Calculated properties

Ag4Au5Zn (P2/m) was studied in PET-OMat-S (machine-learned potential), where its lowest Γ-point phonon frequency excluding acoustic modes (imaginary reported as negative) equals 32.54 1/cm.
Pb2ZrHfO6 (P4mm, no. 99) was studied in PBEsol, where its lowest Γ-point phonon frequency excluding acoustic modes (imaginary reported as negative) equals -56.19 1/cm, its average electronic part of the relative permittivity equals 6.168, its static refractive index n(0) averaged over directions equals 2.484 and its birefringence (ne − no) equals -0.076.
Within MACE-MPA-0 (machine-learned potential), Gd3Pb7 (Cmmm, no. 65) is found to have a lowest Γ-point phonon frequency excluding acoustic modes (imaginary reported as negative) of 26.14 1/cm.
Within MACE-MPA-0 (machine-learned potential), HfTi2NiSi4 (Pm, no. 6) is found to have a lowest Γ-point phonon frequency excluding acoustic modes (imaginary reported as negative) of 102.0 1/cm.
Pd2Pb3 (P63/mmc) was studied in PET-OMAD-S (machine-learned potential), where its lowest Γ-point phonon frequency excluding acoustic modes (imaginary reported as negative) equals 33.07 1/cm.
Ba2Li3Se2Te2 (I4/mmm, no. 139) was studied in PET-OMAD-S (machine-learned potential), where its lowest Γ-point phonon frequency excluding acoustic modes (imaginary reported as negative) equals -241.3 1/cm.
Within HSE06, BaAg2Ge3 (P6/mmm) is found to have a lowest Γ-point phonon frequency excluding acoustic modes (imaginary reported as negative) of 39.59 1/cm.
IrSnSe4 (P2/m, no. 10) was studied in rVV10, where its lowest Γ-point phonon frequency excluding acoustic modes (imaginary reported as negative) equals 76.76 1/cm.